First-principles data

1. wurtzite AlN in P63mc, Y on Al's site next to interstitial N, charge 0, spin 1/2, about Cs symmetry, nucleus: Al with 4 N at 1.90 to 1.92 Å, 2.96 Å from the atom with the most spin: r²SCAN on HSE06 geometries ²⁷Al C$_{Q}$ 2.12 MHz, Voronoi spin population of the atom -0.002 electrons
2. α-Al2O3 in R-3c, Tc on Al's site, charge +3, spin 1/2, about C1 symmetry, nucleus: Al with 6 O at 1.81 to 2.08 Å, 3.61 Å from the atom with the most spin: r²SCAN on HSE06 geometries ²⁷Al C$_{Q}$ 4.43 MHz, Voronoi spin population of the atom 0.005 electrons